A Ni atom occupying an Al lattice site (Ni(Al)) in CuAu-ordered Ga0.5Al0.5As (ordered alloy) was studied in r2SCAN with HSE06 band edges (remark: this method missed its lab check), where its maximum stable charge state, q_max equals 0.00 e. The reaction Al-O + CH3OH → Al-OCH3 + H-O of one molecule with one Al-O bond in a-LaAlO3 (at a representative 1.72 Å Al–O bond, with the attacked Al coordinated by 4 O, and the leaving O by 1 Al and 2 La at 127° and 127° to that bond) was studied in r2SCAN+rVV10 (remark: a learned potential made the glass; other bonds change too; the molecule splits at another bond first; the attacked bond doesn't fully break), where its ZPE-corrected minus uncorrected reaction energy (both measured from the free gas and the empty glass) equals 0.13 eV. An O atom (bonded to 4 In; 2.80 Å from the defect) at an O vacancy (charge 0; the missing O was bonded to 4 In; nearest metals In at 1.8 Å, In at 2.0 Å, In at 2.4 Å, In at 2.7 Å and In at 3.6 Å) in amorphous 4:1:1 indium-gallium-zinc oxide was studied in LAK on r2SCAN geometries (remark: such values missed their lab check; a learned potential made the glass; it may ionize in a larger cell), where its electric quadrupole coupling constant C_Q of the O-17 nucleus equals -3.67 MHz. The reaction Ge-Ge + HF → Ge-F + H-Ge of one molecule with one Ge-Ge bond in amorphous GeSe (mean over 3 typical bonds) was studied in rev-vdW-DF2 on r2SCAN+rVV10 geometries (remark: the same calculation in r2SCAN+rVV10 missed its lab check on reaction energies; a learned potential made the glass; many such bonds gave no path), where its ΔE_rxn (vs. free molecule + empty glass, negative = favourable) equals 0.31 eV.